DFT results

Q: What does r2SCAN+U give for Mn2 O5 Ti1 (P$\bar{1}$, #2) (remark: the magnetic order is undecided)?
A: The magnetic moment is 0.0 μB per atom.

Task: estimate the DFT (PBE) result for Cs4 Eu1 Si2 Te6 (P$\bar{3}$1m, #162).
Answer: magnetic moment 0.5 μB per atom

Task: estimate the r2SCAN meta-GGA result for Bi1 Ca1 K1 (F$\bar{4}$3m, #216).
Answer: magnetic moment 0.0 μB per atom

Task: estimate the r2SCAN meta-GGA result for BaGd2Th2O8 (R-3m).
Answer: magnetic moment 0.0 μB per atom

Q: What does r2SCAN+rVV10 give for CrO$_2$F$_2$ (chromyl fluoride) (Fmm2, #42)?
A: The magnetic moment is 0.0 μB per atom.

Q: What does r2SCAN+rVV10 give for Hf1 Mo1 O7 Te1 (P3, #143)?
A: The magnetic moment is 0.0 μB per atom.

Q: What does DFT (PBE) give for CrSnS2Cl (Pnma)?
A: The magnetic moment is 0.6 μB per atom.

Task: estimate the HSE06 hybrid DFT result for SrTa$_2$O$_6$ (strontium metatantalate) (P4/mmm, #123).
Answer: magnetic moment 0.0 μB per atom

Task: estimate the optB86b-vdW result for Er1 K1 Te2 (R$\bar{3}$m, #166) (remark: 4f moments left out).
Answer: magnetic moment 0.0 μB per atom

Q: What does r2SCAN+U give for NiO(OH) (nickel oxyhydroxide) (P2$_1$/m, #11)?
A: The magnetic moment is 0.2 μB per atom.

Task: estimate the DFT (PBE) result for Ba2 Cr3 Cs2 F12 (C2/m, #12).
Answer: magnetic moment 0.6 μB per atom

Task: estimate the r2SCAN meta-GGA result for Hf3 N4 Y1 (P6$_3$/mmc, #194).
Answer: magnetic moment 0.0 μB per atom

Task: estimate the HSE06 hybrid DFT result for La1 N1 O2 Th1 (P3m1, #156).
Answer: magnetic moment 0.0 μB per atom

Q: What does HSEsol give for Cs2NaBiO3 (R3m)?
A: The magnetic moment is 0.0 μB per atom.

Task: estimate the r2SCAN+rVV10 result for Mg2ThI6 (P3m1).
Answer: magnetic moment 0.0 μB per atom

Q: What does r2SCAN+D4 give for LuO(OH) (R3m)?
A: The magnetic moment is 0.0 μB per atom.